HSE gives an O vacancy near the interface of amorphous HfO2 on amorphous SiO2 (2.0 Å into the amorphous HfO2 from interface 1, total charge 0, reaction: among the atoms of the O vacancy + H2, a step that breaks Hf-H, Hf-O, Hf-H, Hf-O, Hf-O and Hf-H and forms Hf-O, Hf-H, Hf-O, Hf-O, Hf-O, Hf-O, Hf-H, Hf-H and O-Si) (remark: one path at one site in one model; may include a change elsewhere in the stack; not checked against measurements) a final-state energy, EFS, with the bare neutral site and H2 in the gas phase as the energy zero of -0.87 eV.